{"compound": "PdAu3In2", "space_group": "C2/m", "method": "OFR2", "density of states within about 0.4 eV of the Fermi level [states/eV per atom]": 0.305}
{"compound": "ScZrFeGe2", "space_group": "C2/m, no. 12", "method": "DFT (r2SCAN)", "density of states within about 0.4 eV of the Fermi level [states/eV per atom]": 0.663}
{"compound": "Mg8Pt2Bi3", "space_group": "Cmmm", "method": "DFT (LDA)", "density of states within about 0.4 eV of the Fermi level [states/eV per atom]": 0.336}
{"compound": "chalcopyrite CdGeAs2", "method": "N12", "computed widest gap near the Fermi level [eV]": 0.229, "computed gap between filled and empty levels [eV]": 0.229, "experiment": "band gap 0.52 eV (298 K)"}
{"compound": "MnFe2Pt", "space_group": "I4/mmm, no. 139", "method": "MS1", "remark": "not the ground state; doubtful: it includes the strain energy of another functional's geometry", "energy of formation [eV per atom]": -0.15}
{"compound": "In2S2Te", "space_group": "I41md, no. 109", "method": "rev-vdW-DF2", "computed widest gap near the Fermi level [eV]": 1.526, "computed gap between filled and empty levels [eV]": 1.526}
{"compound": "Zr8N3O2(110)", "space_group": "C2/m, no. 12", "system": "11.0 Å film", "method": "hybrid DFT (HSE06)", "work function [eV]": 2.97}
{"compound": "Ta2NbW4", "space_group": "Cm, no. 8", "system": "Hf dopant on a Ta site (8-fold site), 1 in 8", "method": "hybrid DFT (HSE06)", "density of states within about 0.4 eV of the Fermi level [states/eV per atom]": 0.589}
{"compound": "Sc2GeTe4(001)", "space_group": "P-1, no. 2", "system": "19.2 Å film", "method": "DFT (r2SCAN)", "ionization potential [eV]": 5.05}
{"compound": "Mo3Ir", "space_group": "Pm-3n, no. 223", "system": "Hf dopant on a Mo site, 1 in 24", "method": "r2SCAN+SOC", "density of states within about 0.4 eV of the Fermi level [states/eV per atom]": 1.020}
{"compound": "SrAgIn2", "space_group": "Cmcm, no. 63", "system": "neutral Ag vacancy, 32-atom cell", "method": "r2SCAN+SOC", "density of states within about 0.4 eV of the Fermi level [states/eV per atom]": 0.387}
{"compound": "Al5GaP2As4", "space_group": "C2, no. 5", "method": "hybrid DFT (HSE06)", "density of states within about 0.4 eV of the Fermi level [states/eV per atom]": 0.309, "energy of mixing from Al3PAs2 and Ga3PAs2 in the Immm structure [meV/atom]": 6.864}
{"compound": "Ca2Rh3As", "space_group": "R-3m, no. 166", "system": "neutral As antisite on the Rh site, 24-atom cell", "method": "hybrid DFT (HSE06)", "density of states within about 0.4 eV of the Fermi level [states/eV per atom]": 0.337}
{"compound": "CsRbMgSn", "space_group": "Amm2, no. 38", "system": "neutral Mg antisite on the Sn site (site 1 of 2), 32-atom cell", "method": "DD-r2SCANH", "net spin moment of the cell [μB]": 2, "largest spin moment on one atom [μB]": 0.145}
{"compound": "Pd4Au2Cu5(100)", "space_group": "C2/m, no. 12", "system": "12.8 Å film", "method": "r2SCAN+SOC", "remark": "doubtful", "density of states within about 0.2 eV of the Fermi level [states/eV per atom]": 0.361}
{"compound": "K2LiCrF6", "space_group": "Fm-3m, no. 225", "system": "Na dopant on a K site, 1 in 8", "method": "DFT-PBEsol", "net spin moment of the cell [μB]": 12, "largest spin moment on one atom [μB]": 2.779}
{"compound": "RuCu3Al8", "space_group": "Pm-3m, no. 221", "system": "Pd dopant on a Cu site, 1 in 6", "method": "hybrid DFT (HSE06)", "density of states within about 0.4 eV of the Fermi level [states/eV per atom]": 0.355}
{"compound": "ordered Cu2Te0.5Se2.5", "space_group": "Pmmn, no. 59", "system": "P dopant on a Se site (next to 4 Cu), 1 in 20", "method": "hybrid DFT (HSE06)", "remark": "doubtful: it includes the strain energy of another functional's geometry", "substitution energy [eV]": 0.88}
{"compound": "In2Si2O7", "space_group": "Fd-3m, no. 227", "method": "DFT-PBEsol", "energy of formation [eV per atom]": -2.29}
{"compound": "SrCu2O3", "space_group": "Cmmm, no. 65", "system": "Ru dopant on a Cu site, 1 in 12", "method": "DFT (r2SCAN)", "lattice constant a [Å]": 3.964, "lattice constant b [Å]": 11.55, "lattice constant c [Å]": 3.507, "mean distance from the doped site to its 4 nearest neighbours [Å]": 1.945, "change in volume per atom [%]": 1.440}
{"compound": "Mg2CdZnS4", "space_group": "Cm", "method": "hybrid DFT (HSE06)", "computed band gap [eV]": 3.29}
{"compound": "LaTiO3", "space_group": "P-1", "system": "neutral La interstitial, 30-atom cell, from the pure elements", "method": "MS0", "remark": "doubtful: it includes the strain energy of another functional's geometry", "defect formation energy [eV]": 1.31}
{"compound": "TiMnCoPt", "space_group": "F-43m, no. 216", "system": "Nb dopant on a Ti site, 1 in 8", "method": "optPBE-vdW", "density of states within about 0.4 eV of the Fermi level [states/eV per atom]": 0.944, "spin polarisation near the Fermi level [%]": -15.58, "net spin moment of the cell [μB]": 41.98, "largest spin moment on one atom [μB]": 3.516}
{"compound": "tetragonal GeP(110)", "system": "10.0 Å film", "method": "DFT (r2SCAN)", "mean distance to the nearest neighbour [Å]": 2.387, "distance between the film's outermost nuclei [Å]": 7.437, "shortest distance between two atoms [Å]": 2.377}